DFT results

We ran r²SCAN+rVV10 on the reaction Si-H + H2 → Si-H + H2 of one molecule with one Si-H bond in hydrogenated amorphous silicon carbonitride (SiCN:H) with 39% H (modelled as Si36N22C28H54) (at one 1.48 Å bond picked for a low transition state, with the attacked Si bonded to 1 H and 3 C, and the leaving H to 1 Si) (remark: the glass is a bond-switching model) and found that its zero-point energy correction to the pre-reaction complex energy (relative to the free gas and the empty glass) is 0.09 eV.
We ran r²SCAN+rVV10 on the reaction Zr-O + NH3 → Zr-NH2 + H-O of one molecule with one Zr-O bond in ZrO$_2$ (amorphous) (one bond chosen as representative, 2.05 Å long, coordination 7 O at the attacked Zr and 3 Zr at the leaving O, angles to the bond at that O 98° and 140°) (remark: a learned potential made the glass; other bonds change too; includes a lasting rearrangement of the glass) and found that its zero-point energy correction to the pre-reaction complex energy (relative to the free gas and the empty glass) is 0.17 eV.